Simulation summary

Task: estimate the r2SCAN meta-GGA result for GeRu2Zr [#225] (at 300 K).
Answer: frequency below which phonons contribute 50% of κL in 100 nm grains 139 1/cm and frequency below which phonons contribute 90% of κL in 100 nm grains 203 1/cm

Task: estimate the r2SCAN meta-GGA result for Nb2O8ZnZr [#3] (at 600 K).
Answer: frequency below which phonons contribute 50% of κL in 100 nm grains 78 1/cm and frequency below which phonons contribute 90% of κL in 100 nm grains 363 1/cm

Task: estimate the r2SCAN meta-GGA result for FHoO3Se [#14] (at 600 K).
Answer: frequency below which phonons contribute 50% of κL in 100 nm grains 54 1/cm and frequency below which phonons contribute 90% of κL in 100 nm grains 276 1/cm

Task: estimate the r2SCAN meta-GGA result for LSO (Lu2O5Si) (at 600 K).
Answer: frequency below which phonons contribute 50% of κL in 100 nm grains 53 1/cm and frequency below which phonons contribute 90% of κL in 100 nm grains 311 1/cm

Q: What does r2SCAN meta-GGA give for Se2Zr [#11] (at 300 K)?
A: The frequency below which phonons contribute 50% of κL in 100 nm grains is 67 1/cm and the frequency below which phonons contribute 90% of κL in 100 nm grains is 156 1/cm.

Task: estimate the r²SCAN+U result for Ba2U2O7 [Imma] (at 300 K).
Answer: frequency below which phonons contribute 50% of κL in 100 nm grains 83 1/cm and frequency below which phonons contribute 90% of κL in 100 nm grains 445 1/cm

Task: estimate the r2SCAN meta-GGA result for BaMgZnS3 [Cmcm] (at 300 K).
Answer: frequency below which phonons contribute 50% of κL in 100 nm grains 74 1/cm and frequency below which phonons contribute 90% of κL in 100 nm grains 191 1/cm

Task: estimate the r2SCAN meta-GGA result for Fe2VAl [Fm-3m] (at 600 K).
Answer: frequency below which phonons contribute 50% of κL in 100 nm grains 215 1/cm and frequency below which phonons contribute 90% of κL in 100 nm grains 310 1/cm

Task: estimate the r²SCAN+U result for Mn2O6Sr3 [#139] (at 300 K).
Answer: frequency below which phonons contribute 50% of κL in 100 nm grains 105 1/cm and frequency below which phonons contribute 90% of κL in 100 nm grains 328 1/cm

Task: estimate the r²SCAN+rVV10 result for BiS3Sc [#11] (at 300 K).
Answer: frequency below which phonons contribute 50% of κL in 100 nm grains 60 1/cm and frequency below which phonons contribute 90% of κL in 100 nm grains 199 1/cm

Task: estimate the r2SCAN meta-GGA result for Be2TeSe [I-42d] (at 600 K).
Answer: frequency below which phonons contribute 50% of κL in 100 nm grains 101 1/cm and frequency below which phonons contribute 90% of κL in 100 nm grains 156 1/cm

Task: estimate the r²SCAN+U result for CaCoSi2O6 [C2/c] (at 600 K).
Answer: frequency below which phonons contribute 50% of κL in 100 nm grains 112 1/cm and frequency below which phonons contribute 90% of κL in 100 nm grains 476 1/cm